| formula | space group | system | functional | remark | result |
|---|---|---|---|---|---|
| Ag substituting for Ru at the Σ5 (310)[001] symmetric tilt grain boundary in CsCl-type RuAl | - | 1.18 solute atoms per nm² | r2SCAN + Landauer transport | this method missed its lab check on pure metals' clean boundaries; the solute hardly binds there; the solute's site lies off the boundary plane; may not be converged | solute contribution to the specific grain boundary resistance -0.26 fΩ m²; Sharvin-corrected specific resistance 2.13 fΩ m²; average electron reflection coefficient 73.6 %; Landauer–Büttiker conductance per unit area 0.3450 ×10¹⁵ S/m² |
| Ge–S bond cleavage in GeH₂(OH)-SGeH₃ (a cluster model of GeS₂) by H₃PO₄ in aqueous solution | - | 3 additional explicit water molecules, 1 M etchant, direct pathway without adduct formation | ωB97M-V/C-PCM//B3LYP-D4 | this method missed its lab check | Gibbs free energy barrier at 25 °C (largest rise from the reactants or any preceding minimum) 82.5 kJ/mol; log10 k (Eyring, per bond, k in s⁻¹, 25 °C, 1 M etchant) -1.7 |
| substitutional Sb on Si sites at the Σ11 (113)[1-10] symmetric tilt grain boundary of fluorite-type CoSi₂ | - | one solute per 0.94 nm² of boundary area | DFT-PBEsol | not checked against measurements | E_seg,min (from a substitutional site in bulk CoSi₂, negative if bound) -0.58 eV |
| isolated slab with 8 metal-atom layers built from bulk P42/nmc ZrO₂ in the (110) orientation | - | Miller indices refer to a 3.6 × 3.6 × 5.2 Å cell, 2 O per 26 Å² cell on each surface replaced by 2 F each | r2SCAN+rVV10 | not checked against measurements; it may have no barrier to the lower form; only metastable | cation-plane spacing d(1–2), numbered from the outermost plane, mean of top and bottom 2.742 Å; cation-plane spacing d(2–3), numbered from the outermost plane, mean of top and bottom 2.490 Å; cation-plane spacing d(3–4), numbered from the outermost plane, mean of top and bottom 2.555 Å; cation-plane spacing d(4–5), numbered from the outermost plane, mean of top and bottom 2.542 Å |
| the reaction RhCl* → Rh* + Cl* on Rh(211) precovered with 7.5 O per nm² | - | 1.07 nm² cell | harmonic transition-state theory on r2SCAN+rVV10//rev-vdW-DF2 | the same calculation in rev-vdW-DF2 missed its lab check on clean surfaces' barriers; the layer rearranges into a higher form than its reference, and a lower one may exist; the barrier may be far too high, as the path may not begin at the reactant's lowest pose; the surface itself rearranges; the slab's lower magnetic state isn't used | log10(k_1/s⁻¹), forward step, T = 200 °C 4.7; log10(k_1/s⁻¹), forward step, T = 300 °C 6.1; log10(k_1/s⁻¹), forward step, T = 400 °C 7.1 |
| gas-phase dissociation nOctSH → CH3CH2CH2CH2CH2CH2CH2CH2 + SH | - | parent molecule: 1-octanethiol | r2SCAN-D4//ωB97X-D3(BJ) | not checked against measurements | bond cleavage energy at 0 K 2.91 eV |
| unpassivated, adsorbate-free Si(001) surface, 2×1 | - | reaction SiH2Br2(g) → SiH2Br* + Br* (dissociative adsorption; the two halves go to the two atoms of one dimer) at whichever two nearby dimer atoms give the lowest path (bare Si and bare Si), 2.36 nm² surface cell | r2SCAN+rVV10 | not checked against measurements | reactant adsorption energy (negative if bound) -0.58 eV; energy change on going from the separated reactants to the product -2.58 eV |
| rutile-phase TiO₂ containing 1 Al and 1 Ta in place of Ti atoms per 8 formula units | - | most stable candidate in the search, 0% biaxially strained (001) layer with Cm symmetry, rutile prototype axes with b ≥ a | r2SCAN+rVV10 | not checked against measurements; the cell is polar, so this may be a frozen ferroelectric's response; undoped rutile TiO2 comes out much too soft; includes local shifts around the defects | polarization estimated from nominal ionic charges 6.6 μC/cm² |
| gas-phase ion-pair formation e⁻ + AlMe2(vinyl) → AlMe(vinyl)⁺ + CH3⁻ + e⁻ | - | - | CCSD(T)//ωB97X-D3(BJ) | not checked against measurements | thermodynamic energy threshold E_thr at 0 K 9.75 eV |
| Zr₂Au₂In | P4/mbm, no. 127 | r2SCAN-relaxed structure | HSE06 + Boltzmann transport with a constant relaxation time | the same calculation in r2SCAN missed its lab check on Hall coefficients for a constant mean free path; a component's sign depends on the scattering that is assumed; so anisotropic that a polycrystal's value can lie far from the mean | ordinary Hall effect (OHE) coefficient in a weak a-axis magnetic field at 295 K (negative for electrons) -1.16 ×10⁻¹⁰ m³/C; ordinary part of the weak-field Hall coefficient at 295 K for H//c (R_H < 0 if electron-like) -10.7 ×10⁻¹⁰ m³/C; ordinary R_H at 295 K (low-field limit, directional average, negative if electron-like) -4.34 ×10⁻¹⁰ m³/C |
| AlMe2Cl adsorbed on diamond(100)-(2×1), with one H on each dimer atom | - | undissociated, 0.99 molecules/nm² | HSE06-D3//r2SCAN+rVV10 | not checked against measurements | binding energy relative to ½ (Me2AlCl)2 in the gas phase (negative = more stable than the free molecule) 0.20 eV |
| face-centered cubic Co | - | In_{Co} | RPBE | this method missed its lab check | relaxation volume 9.4 Å3; formation energy sensitivity to equibiaxial tensile strain in the (111) plane, ∂E_form/∂ε -162 meV/%; strain coefficient of the formation energy for uniaxial stress along [100], tension positive -30 meV/% |